Computed values

r2SCAN+rVV10 predicts that Cs2AgAuCl6 in C2221, no. 20 has a magnetic moment of 0.00 μB/atom.